{"compound": "In4AlPSb4", "space_group": "Imm2", "system": "(100) surface, 8.9 Å film", "method": "PET-OMAD-S (machine-learned potential)", "γ_surf [J m-2]": 0.43}
{"compound": "Cd3STe2", "space_group": "Imm2, No. 44", "system": "(010)-oriented surface, 13.3 Å film", "method": "DFT (r2SCAN)", "CBM depth below vacuum [eV]": 4.11}
{"compound": "MgCd4Zn3S8", "space_group": "Pm", "system": "Hg substituting for Cd (site 3 of 4), 1 in 8", "method": "DFT (LDA)", "remark": "doubtful: it includes the strain energy of another functional's geometry", "ΔE_sub [eV]": 0.82}
{"compound": "Zr2Ni12Si7", "space_group": "P-3", "system": "Ga substituting for Si (6-fold site), 1 in 14", "method": "WC", "remark": "doubtful: the average over energy may be far from the value at the Fermi level itself, and can even change the other way", "N(E) within ~0.4 eV of E_F [states/eV per atom]": 0.535}
{"compound": "Rb2HfClBr5", "space_group": "I4mm, No. 107", "system": "Te-on-Br substitution (5-fold site), 1 in 20", "method": "r2SCAN+rVV10", "remark": "doubtful: the cell's symmetry or starting geometry may have kept it from a lower structure", "computed maximum gap around the Fermi energy [eV]": 1.650, "computed E_gap (HOMO-LUMO) [eV]": 0.867}
{"compound": "UB2O6", "system": "sheet", "method": "N12", "ionisation energy [eV]": 8.01}
{"compound": "MgZr3", "space_group": "R-3m, No. 166", "system": "(11-20)-oriented surface, 12.7 Å film", "method": "EAM (force field)", "γ_surf [J m-2]": 1.41}
{"compound": "Ag2HgO4", "space_group": "I4_1/a, No. 88", "method": "DFT (r2SCAN)", "V/N [A^3/atom]": 12.9}
{"compound": "zirconium monotelluride", "space_group": "P4/nmm, No. 129", "system": "two-dimensional crystal, 1 layer", "method": "r2SCAN+D3(BJ)", "cleavage energy E_cl [J m-2]": 0.62}
{"compound": "SnGe2", "space_group": "Pmm2, No. 25", "system": "In-on-Sn substitution (site 2 of 4), 1 in 8", "method": "DFT (r2SCAN)", "unit-cell parameter a [Å]": 4.150, "lattice parameter b [Å]": 4.239, "cell parameter along the c axis [Å]": 18.23, "average distance from the dopant site to its 4 nearest neighbors [Å]": 2.708, "relative change in mean atomic volume [%]": -0.284}
{"compound": "Ba2SrReO6", "space_group": "C2/m, No. 12", "system": "(010)-oriented surface, 8.9 Å film", "method": "DFT (r2SCAN)", "computed energy band gap [eV]": 0.00}
{"compound": "LiBa5Nb4O15", "space_group": "R-3m", "system": "Sb substituting for Nb (3-fold site), 1 in 4", "method": "DFT (PBEsol)", "N(E) within ~0.4 eV of E_F [states/eV per atom]": 0.150}
{"compound": "Ba2SiGeN4", "space_group": "I-4, No. 82", "method": "DFT (PBEsol)", "V/N [A^3/atom]": 14.8}
{"compound": "Ca2RhAl3", "space_group": "R-3m, No. 166", "system": "Sr-on-Ca substitution, 1 in 8", "method": "DFT (r2SCAN)", "N(E) within ~0.4 eV of E_F [states/eV per atom]": 0.475}
{"compound": "CrRuFeGe", "space_group": "R3m", "system": "neutral Cr-on-Fe antisite, 32-atom cell", "method": "TM", "remark": "doubtful: the moment doesn't fit the electron count, so bands are partly filled on this k-mesh", "total spin moment m_s of the cell [μ_B]": 1.777, "maximum local spin moment [μ_B]": 1.991}
{"compound": "ordered Mg0.5Zn0.5Se", "space_group": "P1, No. 1", "system": "In-on-Zn substitution (site 2 of 3), 1 in 6", "method": "DFT (LDA)", "remark": "doubtful", "total spin moment m_s of the cell [μ_B]": 0.232, "maximum local spin moment [μ_B]": 0.050}
{"compound": "RuRhNi2Cu8", "space_group": "I4/mmm, No. 139", "method": "hybrid DFT (HSE06)", "computed energy band gap [eV]": 0.00}
{"compound": "Ba2Pd4GaSb3", "space_group": "P-4m2", "system": "neutral Sb vacancy (4-fold site), 30-atom cell, from the pure elements", "method": "r2SCAN+SOC", "remark": "doubtful: it includes the strain energy of another functional's geometry", "formation energy E_f [eV]": 2.31}
{"compound": "ordered GaP0.8Sb0.2", "space_group": "Cm, No. 8", "method": "TASK", "computed maximum gap around the Fermi energy [eV]": 1.586, "computed E_gap (HOMO-LUMO) [eV]": 1.586}
{"compound": "Sc2O2ClBr", "space_group": "Pmm2, No. 25", "system": "two-dimensional crystal, 2 layers", "method": "r2SCAN+D3(BJ)-ATM", "cleavage energy E_cl [J m-2]": 0.19}
{"compound": "Ta2WSe2Te4", "space_group": "P3m1", "system": "Br substituting for Se (site 1 of 2), 1 in 8", "method": "r2SCAN+rVV10", "remark": "doubtful: the cells may differ in a second way, such as a distortion that only some of them made, so their differences needn't come from the stated change", "ΔE_sub [eV]": 0.85}
{"compound": "Co2Cu5", "space_group": "C2/m", "system": "(001) surface, 7.6 Å film", "method": "DFT (PBEsol)", "N(E) within ~0.2 eV of E_F [states/eV per atom]": 1.139, "spin polarization around the Fermi energy [%]": -68.93, "maximum local spin moment [μ_B]": 1.767}
{"compound": "LuWO4", "space_group": "P2/c", "system": "(010) surface, 16.4 Å film", "method": "DFT (PBEsol)", "E_vac − E_F [eV]": 3.71}
{"compound": "Ga3Al2P3Sb2", "space_group": "Cm, No. 8", "system": "neutral P-on-Al antisite, 30-atom cell, from the pure elements", "method": "hybrid DFT (HSE06)", "remark": "doubtful: it includes the strain energy of another functional's geometry", "formation energy E_f [eV]": 3.09}